| formula | symmetry | case | functional | remark | result |
|---|---|---|---|---|---|
| Ti3IrO | I4/mcm, no. 140 | Fe(Ir) defect, 1 in 8 | BLYP | - | density of states within about 0.4 eV of the Fermi energy 0.814 states/eV per atom |
| Pt3AuSb8 | R-3, no. 148 | (0001)-oriented surface, 3.8 Å film | r2SCAN+SOC | doubtful | density of states within about 0.2 eV of the Fermi energy 0.422 states/eV per atom |